Simulation summary

extra Co atom in ordinary-density amorphous SiO2 built by bond switching, charge +3, mean over cells' lowest sites | r2SCAN (remark: the glass is a bond-switching model; charge or spin leaves the guest in some cells) | Bader charge of Co: 1.57 e | net spin moment: 4 μB
Al3 Nb1 (I4/mmm), Co at the Nb position (Co_Nb) | r2SCAN | Bader charge of Co: -1.01 e | magnetic moment of Co: 0.93 μB | relaxation volume: -6.6 Å³ | shortest Co-Al distance: 2.61 Å
bare Co(0001), surface Co atom (bonded to 9 Co, and to Cl of the adsorbate; level with the adsorbate-free surface's top heavy atom; one of 3 alike) beside the adsorbed product of the step WCl5 → WCl4* + Cl*, coverage 1.19 per nm² | r²SCAN on r²SCAN+rVV10 geometries (remark: the program warned about the relaxation's electronic state; the product may have lower forms) | Bader charge of Co (ground state): 0.15 e | Bader charge of Co (with the core hole, counting its charge): 0.01 e | local spin moment of Co (ground state): 1.87 μB | local spin moment of Co (with the core hole): 0.51 μB | range of the initial-state Co 2p3/2 shifts over the like atoms (highest less lowest): 0.05 eV
Ni3Si (Pm-3m), Co migration by the interstitial mechanism | r2SCAN | Bader charge of Co (in the lowest state): -0.59 e | magnetic moment of Co (in the lowest state): 1.31 μB | relaxation volume (in the lowest state): 19.2 Å³ | shortest Co-Ni distance (in the lowest state): 2.02 Å | shortest Co-Si distance (in the lowest state): 2.16 Å